DFT results

- Ag12PbMg5Ge6Se24 (space group P1): HSEsol crystallographic density Dx 5.39 g/cm³
- NaLi3Rh2O6 (space group No. 12): DFT (r2SCAN) crystallographic density Dx 5.03 g/cm³, E_compound − E_competing phases 15 meV atom⁻¹, cohesion energy 4.34 eV atom⁻¹, density of states at the Fermi level 0.30 per eV per atom
- HgAl9 (space group No. 129), NSP calculation: DFT (r2SCAN) crystallographic density Dx 4.33 g/cm³, cohesion energy 3.24 eV atom⁻¹, density of states at the Fermi level 0.377 per eV per atom
- Tb19As7Se18 (space group No. 1): r²SCAN+rVV10 crystallographic density Dx 6.80 g/cm³, E_compound − E_competing phases 27 meV atom⁻¹
- ThAgPO (space group No. 129): DFT (r2SCAN) crystallographic density Dx 9.20 g/cm³, E_compound − E_competing phases -13 meV atom⁻¹, cohesion energy 5.83 eV atom⁻¹
- La3Cu4Sn4 (space group No. 71): DFT (r2SCAN) crystallographic density Dx 7.55 g/cm³, E_compound − E_competing phases 7 meV atom⁻¹, cohesion energy 4.26 eV atom⁻¹, density of states at the Fermi level 0.25 per eV per atom
- Ca2Al2Ge2Te (space group No. 156): DFT (r2SCAN) crystallographic density Dx 3.92 g/cm³, E_compound − E_competing phases 60 meV atom⁻¹, cohesion energy 3.89 eV atom⁻¹
- Ti2MoTe2S4 (space group No. 166): r²SCAN+rVV10 crystallographic density Dx 4.97 g/cm³, E_compound − E_competing phases 38 meV atom⁻¹, density of states at the Fermi level 0.12 per eV per atom
- Cu16Zn7InSn8PTe7Se24 (space group No. 8): HSEsol crystallographic density Dx 5.80 g/cm³, E_compound − E_competing phases 29 meV atom⁻¹
- HfNi4Ga (space group F-43m): DFT (r2SCAN) crystallographic density Dx 10.65 g/cm³, E_compound − E_competing phases 57 meV atom⁻¹, cohesion energy 5.05 eV atom⁻¹, density of states at the Fermi level 0.62 per eV per atom
- IrZn2Al4 (space group No. 63): DFT (r2SCAN) crystallographic density Dx 6.71 g/cm³, E_compound − E_competing phases 18 meV atom⁻¹, cohesion energy 3.90 eV atom⁻¹, density of states at the Fermi level 0.16 per eV per atom
- MgSe (space group No. 194): r²SCAN+rVV10 crystallographic density Dx 3.52 g/cm³, E_compound − E_competing phases 59 meV atom⁻¹, cohesion energy 3.67 eV atom⁻¹; vs experiment: MgSe (phase not stated): cohesive energy = 662 kJ/mol, or 3.43 eV per atom (heats of formation); MgSe (rock salt, Fm-3m): density = 4.21 g/cm³
- CuAu2 (space group No. 139): DFT (r2SCAN) crystallographic density Dx 16.27 g/cm³, E_compound − E_competing phases -5 meV atom⁻¹, cohesion energy 3.63 eV atom⁻¹, density of states at the Fermi level 0.28 per eV per atom
- Mg8Ag7Bi (space group No. 123): DFT (r2SCAN) crystallographic density Dx 6.29 g/cm³, E_compound − E_competing phases 37 meV atom⁻¹, cohesion energy 2.44 eV atom⁻¹, density of states at the Fermi level 0.27 per eV per atom
- Sn2BiTe (space group No. 166): r²SCAN+rVV10 crystallographic density Dx 7.70 g/cm³, E_compound − E_competing phases 88 meV atom⁻¹, cohesion energy 3.05 eV atom⁻¹, density of states at the Fermi level 0.60 per eV per atom
- Mg2ScO2(BO3) (space group No. 55): DFT (r2SCAN) crystallographic density Dx 3.40 g/cm³, E_compound − E_competing phases 1 meV atom⁻¹, cohesion energy 6.26 eV atom⁻¹
- Ti7Ru3Pt6N3 (space group No. 221): DFT (r2SCAN) crystallographic density Dx 12.24 g/cm³, E_compound − E_competing phases 37 meV atom⁻¹, cohesion energy 6.42 eV atom⁻¹, density of states at the Fermi level 0.25 per eV per atom
- Hf2C (space group No. 136): DFT (r2SCAN) crystallographic density Dx 12.50 g/cm³, cohesion energy 7.48 eV atom⁻¹, density of states at the Fermi level 0.505 per eV per atom
- KSnAs (space group P63mc): DFT (r2SCAN) crystallographic density Dx 4.07 g/cm³, E_compound − E_competing phases -38 meV atom⁻¹, cohesion energy 2.83 eV atom⁻¹
- Rb3IrO5 (space group No. 63): DFT (r2SCAN) crystallographic density Dx 5.15 g/cm³, E_compound − E_competing phases -61 meV atom⁻¹, cohesion energy 3.93 eV atom⁻¹
- ZrTi8O6 (space group No. 10): DFT (r2SCAN) crystallographic density Dx 5.10 g/cm³, E_compound − E_competing phases 58 meV atom⁻¹, cohesion energy 6.29 eV atom⁻¹, density of states at the Fermi level 0.31 per eV per atom
- FePd2 (space group No. 139): DFT (r2SCAN) crystallographic density Dx 10.51 g/cm³, E_compound − E_competing phases -8 meV atom⁻¹, cohesion energy 4.45 eV atom⁻¹, density of states at the Fermi level 0.58 per eV per atom
- Lu3YO6 (space group Ia-3): DFT (r2SCAN) crystallographic density Dx 8.27 g/cm³, E_compound − E_competing phases 1 meV atom⁻¹, cohesion energy 7.23 eV atom⁻¹
- KNaSr2Ir6Si6 (space group No. 99): r²SCAN+rVV10 crystallographic density Dx 8.52 g/cm³, E_compound − E_competing phases 26 meV atom⁻¹, cohesion energy 5.79 eV atom⁻¹, density of states at the Fermi level 0.22 per eV per atom